Calculated properties

## In4GaP3As2 (No. 8), neutral antisite P on the As sublattice (next to 4 In), 30-atom cell, from the pure elements
DFT-PBEsol results
formation energy E_f: -0.08 eV

## Cu2O (No. 224), (111) face, 7.3 Å film
DFT-PBEsol results
surface energy per unit area: 0.93 J/m^2

## InSbSeTe2 (R3m), sheet, 1 layer
HSE03 results
remark: doubtful
electron affinity χ: 4.75 eV

## CoNiSi4 (Pmmn), (100) surface, 3.8 Å film
DFT-PBEsol results
density of states within about 0.2 eV of the Fermi energy: 0.436 states/eV per atom